Crystal & Space group & Case & Functional & Density of states within about 0.4 eV of the Fermi energy [states/eV per atom] \\
\hline
MgLaNi2Si2 & #12 & Co_Ni center, 1/8 substitution & DFT (LDA) & 0.602 \\
TaSe3 & P21/m & - & HISS & 0.100 \\
Ni2Cu4Al9 & #164 & Cd_Cu center (next to 8 Al and 3 Ni), 1/12 substitution & DFT-PBEsol & 0.239 \\
YPt2Ge & #194 & Ni_Pt center, 1/16 substitution & DFT-PBEsol & 0.410 \\